Task: estimate the rev-vdW-DF2 result for the reaction Ru(Me-amd)2(CO)2* + H* → Ru(Me-amd)(CO)2* + HMe-amd* on Ru(10-15) (HMe-amd: N,N'-dimethylacetamidine, Me-amd: N,N'-dimethylacetamidinate) (remark: this method missed its lab check; a lower path, on which other bonds change too, may exist; only an estimate, as no saddle converged; further bonds break past the saddle).
Answer: E_act vs. separately adsorbed reactants 1.23 eV

Task: estimate the optB88-vdW//rev-vdW-DF2 result for the reaction MoCp2* + O* → Mo(Cp)* + cyclo[CH(O)CHCHCHCH]* on Mo(110) (remark: the same calculation in rev-vdW-DF2 missed its lab check; only an estimate, as no saddle converged).
Answer: E_act vs. separately adsorbed reactants 1.99 eV